{"formula": "the gas-phase reaction Mo(Me-amd)3 + NH3 → Mo(NH2)(Me-amd)2 + HMe-amd", "case": "Me-amd: N,N'-dimethylacetamidinato", "xc": "transition-state theory on r2SCAN-D4//PBE0-D3(BJ)", "remark": "not checked against measurements; the saddle lies below the separated products; a ground state's spin is unsure; the reactants first form a complex; the barrier from the reactants' complex may be much higher", "lg(k′/s⁻¹) at 200 °C and 100 Pa coreactant partial pressure, pseudo-first-order": -1.6, "lg(k′/s⁻¹) at 300 °C and 100 Pa coreactant partial pressure, pseudo-first-order": 0.4, "lg(k′/s⁻¹) at 400 °C and 100 Pa coreactant partial pressure, pseudo-first-order": 1.8}
{"formula": "gas-phase reaction Mg(OMe)2 + NH3 → Mg(NH2)(OMe) + MeOH", "xc": "transition-state theory on PBE0-D3(BJ)", "remark": "not checked against measurements; the saddle lies below the separated products; the reactants first form a complex; the barrier from the reactants' complex may be much higher", "lg(k′/s⁻¹) at 200 °C and 100 Pa coreactant partial pressure, pseudo-first-order": 2.1, "lg(k′/s⁻¹) at 300 °C and 100 Pa coreactant partial pressure, pseudo-first-order": 3.2, "lg(k′/s⁻¹) at 400 °C and 100 Pa coreactant partial pressure, pseudo-first-order": 4.0}